Calculated properties

Task: estimate the r²SCAN+D4 result for P2SeS (space group #40).
Answer: ρ 2.17 g/cm³ and E_hull (compound itself excluded from the hull) 48 meV/atom

Q: What does r²SCAN give for CuNiS2 (space group #131)?
A: The ρ is 4.73 g/cm³, the E_hull (compound itself excluded from the hull) is 38 meV/atom, the crystal binding energy relative to isolated atoms is 3.97 eV/atom and the Fermi-level density of states is 0.40 per eV per atom.

Q: What does GGA-PBE give for ScMg5Pt6Sn3 (space group #156)?
A: The ρ is 9.58 g/cm³, the crystal binding energy relative to isolated atoms is 4.41 eV/atom and the Fermi-level density of states is 0.43 per eV per atom.

Q: What does r²SCAN give for Al3BO6 (space group #2)?
A: The ρ is 3.79 g/cm³, the E_hull (compound itself excluded from the hull) is 119 meV/atom and the crystal binding energy relative to isolated atoms is 6.43 eV/atom.

Task: estimate the r²SCAN+rVV10 result for Cu2ZnI4 (space group #111).
Answer: ρ 5.50 g/cm³, E_hull (compound itself excluded from the hull) 14 meV/atom and crystal binding energy relative to isolated atoms 2.64 eV/atom

Task: estimate the r²SCAN result for CaMnSi (space group #62).
Answer: ρ 3.35 g/cm³, E_hull (compound itself excluded from the hull) 47 meV/atom and crystal binding energy relative to isolated atoms 3.80 eV/atom

Task: estimate the r²SCAN result for Cu6FeO8 (space group Fm-3m).
Answer: ρ 5.10 g/cm³, E_hull (compound itself excluded from the hull) 50 meV/atom, crystal binding energy relative to isolated atoms 4.23 eV/atom and Fermi-level density of states 0.07 per eV per atom

Q: What does r²SCAN+U give for CrVO3 (space group R-3)?
A: The ρ is 5.05 g/cm³ and the E_hull (compound itself excluded from the hull) is -3 meV/atom.